Formula, Symmetry, Case, Functional, Result
Y₂CuIn, P4/mmm, -, HSE06, calculated bandgap 0.00 eV
Zr₂HfNbSe₈, C2/m, "biaxial ε_∥ = +1%, (100) plane", optPBE-vdW, D(E) averaged from about 0.4 eV below to about 0.4 eV above E_F 0.372 states/eV per atom; ΔE vs. the undeformed cell 1.055 meV per atom; half-trace of the in-plane stress tensor (compression negative) 0.703 GPa